PET-MAD-S 1.6 (machine-learned potential) gives Y2ScGaN4 in Pmmm a shear modulus (Hill average) of 112.4 GPa, a Young's modulus (Hill average) of 276.0 GPa, a Poisson's ratio (Hill average) of 0.228, a longitudinal speed of sound in a polycrystal of 7.516 km/s, a transverse speed of sound in a polycrystal of 4.463 km/s and an elastic Debye temperature of 628.7 K.

MACE-MPA-0 (machine-learned potential) gives ScTa4Fe5 in P4/mmm a shear modulus (Hill average) of 76.63 GPa, a Young's modulus (Hill average) of 201.2 GPa, an elastic constant C11 of 291.1 GPa, an elastic constant C12 of 131.5 GPa, an elastic constant C13 of 121.7 GPa and an elastic constant C33 of 283.8 GPa.

PET-MAD-S 1.6 (machine-learned potential) gives WRh3 in P63/mmc a shear modulus (Hill average) of 124.8 GPa, a Young's modulus (Hill average) of 320.2 GPa, an elastic constant C11 of 407.6 GPa, an elastic constant C12 of 144.0 GPa, an elastic constant C13 of 159.6 GPa and an elastic constant C33 of 476.5 GPa.

PBEsol gives CsCuBr3 in I4/mmm a shear modulus (Hill average) of 6.54 GPa, a Young's modulus (Hill average) of 17.41 GPa, an elastic constant C11 of 38.30 GPa, an elastic constant C12 of 13.93 GPa, an elastic constant C13 of 6.69 GPa and an elastic constant C33 of 27.04 GPa.

PET-MAD-S 1.6 (machine-learned potential) predicts that LaAu3Al2 in P6/mmm has a shear modulus (Hill average) of 37.65 GPa, a Young's modulus (Hill average) of 99.42 GPa, an elastic constant C11 of 118.8 GPa, an elastic constant C12 of 51.71 GPa, an elastic constant C13 of 93.77 GPa and an elastic constant C33 of 183.6 GPa.

PET-MAD-S 1.6 (machine-learned potential) gives In4GaP4As in R3m a shear modulus (Hill average) of 31.61 GPa, a Young's modulus (Hill average) of 81.54 GPa, an elastic constant C11 of 111.3 GPa, an elastic constant C12 of 43.76 GPa, an elastic constant C13 of 35.87 GPa and an elastic constant C33 of 129.3 GPa.

SevenNet-0 (machine-learned potential) predicts that InAl4NAs4 in Imm2 has a shear modulus (Hill average) of 26.93 GPa, a Young's modulus (Hill average) of 70.63 GPa, a Poisson's ratio (Hill average) of 0.311, a longitudinal speed of sound in a polycrystal of 4.880 km/s, a transverse speed of sound in a polycrystal of 2.554 km/s and an elastic Debye temperature of 305.5 K.

rev-vdW-DF2 gives Rh2I5Br in Cm a shear modulus (Hill average) of 10.41 GPa, a Young's modulus (Hill average) of 26.55 GPa and a Poisson's ratio (Hill average) of 0.275.